Rh5Zr3 in Cmcm, #63; DFT (r2SCAN) (remark: metallic, and in good metals electrons carry most of the heat); bulk modulus divided by modulus of rigidity 4.58; longitudinal elastic wave velocity (v_l) 5.04 km s⁻¹; shear sound velocity 2.07 km s⁻¹; average acoustic velocity 2.35 km s⁻¹; Θ_D 275 K; κ_L,min 0.79 W/mK
Co4Ge4La3 in I-43m, #217; DFT (r2SCAN) (remark: metallic, and in good metals electrons carry most of the heat); bulk modulus divided by modulus of rigidity 1.77; longitudinal elastic wave velocity (v_l) 4.71 km s⁻¹; shear sound velocity 2.68 km s⁻¹; average acoustic velocity 2.98 km s⁻¹; Θ_D 334 K; κ_L,min 0.79 W/mK
Ag2AsS4Te in P1, #1; r²SCAN+rVV10 (remark: metallic, and in good metals electrons carry most of the heat); bulk modulus divided by modulus of rigidity 3.36; longitudinal elastic wave velocity (v_l) 2.96 km s⁻¹; shear sound velocity 1.37 km s⁻¹; average acoustic velocity 1.54 km s⁻¹; Θ_D 157 K; κ_L,min 0.37 W/mK
MnNb4O12 in P1, #1; r²SCAN+U; bulk modulus divided by modulus of rigidity 1.55; longitudinal elastic wave velocity (v_l) 5.87 km s⁻¹; shear sound velocity 3.45 km s⁻¹; average acoustic velocity 3.83 km s⁻¹; Θ_D 491 K; κ_L,min 1.3 W/mK
BeF4Yb in P21/c, #14; DFT (r2SCAN); bulk modulus divided by modulus of rigidity 2.28; longitudinal elastic wave velocity (v_l) 4.50 km s⁻¹; shear sound velocity 2.37 km s⁻¹; average acoustic velocity 2.65 km s⁻¹; Θ_D 347 K; κ_L,min 1.0 W/mK
bromapatite (BrCa5O12P3); DFT (r2SCAN); bulk modulus divided by modulus of rigidity 1.82; longitudinal elastic wave velocity (v_l) 6.34 km s⁻¹; shear sound velocity 3.57 km s⁻¹; average acoustic velocity 3.97 km s⁻¹; Θ_D 500 K; κ_L,min 1.3 W/mK
monoclinic O3Pm2; DFT (r2SCAN); bulk modulus divided by modulus of rigidity 2.42; longitudinal elastic wave velocity (v_l) 5.41 km s⁻¹; shear sound velocity 2.79 km s⁻¹; average acoustic velocity 3.13 km s⁻¹; Θ_D 374 K; κ_L,min 0.99 W/mK
MgNSc2Sn in P4/mmm, #123; DFT (r2SCAN) (remark: metallic, and in good metals electrons carry most of the heat); bulk modulus divided by modulus of rigidity 1.35; longitudinal elastic wave velocity (v_l) 6.61 km s⁻¹; shear sound velocity 4.04 km s⁻¹; average acoustic velocity 4.46 km s⁻¹; Θ_D 515 K; κ_L,min 1.2 W/mK
C11H12Cl2 in P-1, #2; r²SCAN+rVV10; bulk modulus divided by modulus of rigidity 1.80; longitudinal elastic wave velocity (v_l) 3.59 km s⁻¹; shear sound velocity 2.03 km s⁻¹; average acoustic velocity 2.26 km s⁻¹; Θ_D 314 K; κ_L,min 0.93 W/mK
HgK2S2 in Pbcm, #57; r²SCAN+rVV10; bulk modulus divided by modulus of rigidity 2.06; longitudinal elastic wave velocity (v_l) 2.94 km s⁻¹; shear sound velocity 1.60 km s⁻¹; average acoustic velocity 1.78 km s⁻¹; Θ_D 171 K; κ_L,min 0.36 W/mK
CFe2P2Sc2 in C2/m, #12; DFT (r2SCAN) (remark: metallic, and in good metals electrons carry most of the heat); bulk modulus divided by modulus of rigidity 1.47; longitudinal elastic wave velocity (v_l) 6.65 km s⁻¹; shear sound velocity 3.98 km s⁻¹; average acoustic velocity 4.40 km s⁻¹; Θ_D 556 K; κ_L,min 1.5 W/mK
Ba4SnSb in I41/amd; DFT (r2SCAN) (remark: metallic, and in good metals electrons carry most of the heat); bulk modulus divided by modulus of rigidity 2.21; longitudinal elastic wave velocity (v_l) 2.87 km s⁻¹; shear sound velocity 1.53 km s⁻¹; average acoustic velocity 1.71 km s⁻¹; Θ_D 139 K; κ_L,min 0.25 W/mK
CaHf2Pt2 in I4/mmm, #139; DFT (r2SCAN) (remark: metallic, and in good metals electrons carry most of the heat); bulk modulus divided by modulus of rigidity 2.83; longitudinal elastic wave velocity (v_l) 3.88 km s⁻¹; shear sound velocity 1.90 km s⁻¹; average acoustic velocity 2.14 km s⁻¹; Θ_D 225 K; κ_L,min 0.53 W/mK
cobalt blue (Al2CoO4); r²SCAN+U; bulk modulus divided by modulus of rigidity 2.11; longitudinal elastic wave velocity (v_l) 8.84 km s⁻¹; shear sound velocity 4.77 km s⁻¹; average acoustic velocity 5.32 km s⁻¹; Θ_D 748 K; κ_L,min 2.3 W/mK
Br2Tl in Pnna, #52; r²SCAN+rVV10; bulk modulus divided by modulus of rigidity 2.87; longitudinal elastic wave velocity (v_l) 2.03 km s⁻¹; shear sound velocity 0.99 km s⁻¹; average acoustic velocity 1.11 km s⁻¹; Θ_D 101 K; κ_L,min 0.21 W/mK
Pd20Sb7 in R-3, #148; DFT (r2SCAN) (remark: metallic, and in good metals electrons carry most of the heat); bulk modulus divided by modulus of rigidity 5.08; longitudinal elastic wave velocity (v_l) 4.18 km s⁻¹; shear sound velocity 1.65 km s⁻¹; average acoustic velocity 1.87 km s⁻¹; Θ_D 218 K; κ_L,min 0.64 W/mK